DFT results

Crystal  Space group  System  Method  Near-Fermi-level density of states (DOS, window half-width ≈ 0.4 eV) [states/eV per atom]
NbMoCr4  F-43m  W-on-Mo substitution, 1 of 4 replaced  GAM  1.342
ordered Ge1.5Si3.5C  P3m1  -  DFT (r2SCAN)  0.090